{"formula": "Pb2K4P2BrCl", "sg": "Immm, no. 71", "xc": "HSE06", "remark": "doubtful: it includes the strain energy of another functional's geometry", "mixing enthalpy with respect to Cmmm K2PbPCl and Cmmm K2PbPBr [meV atom⁻¹]": -2.548}